DFT results

LaCu<sub>3</sub>Zn<sub>2</sub> (Cmmm, No. 65) was studied in DFT-r2SCAN, where its bulk modulus equals 97 GPa.
Within r2SCAN+rVV10, NbBSe (R-3m, No. 166) is found to have a shear modulus of 51.3 GPa, a Young's modulus of 126 GPa, a Poisson ratio of 0.23, a density of 6.68 g/cm³, a hydrostatic bulk modulus of 60.8 GPa and a universal anisotropy index of 4.9.
CaAl<sub>2</sub>P<sub>2</sub> (P6<sub>3</sub>/mmc, No. 194) was studied in DFT-r2SCAN, where its bulk modulus equals 73 GPa.
C<sub>15</sub>H<sub>17</sub>N<sub>3</sub>O<sub>5</sub> (P2<sub>1</sub>, No. 4) was studied in r2SCAN+rVV10, where its energy above hull equals 295 meV/atom, its cohesive energy equals 4.80 eV/atom and its density equals 1.47 g/cm³.